amorphous InGaZnO4 (cooled at 270 K/ps), O atom (bonded to 3 In and 1 Ga at 1.88 to 2.32 Å), defect-free, quenched sample 8; r2SCAN with semicore states (remark: such values missed their lab check; a learned potential made the glass; the sign means little, as η is near 1); C_Q(¹⁷O) -1.98 MHz